compound	symmetry	theory	average electron effective mass [m_e]
C₁₈H₁₀F₃NO₆S₄	P-1, no. 2	DFT-LDA	6.99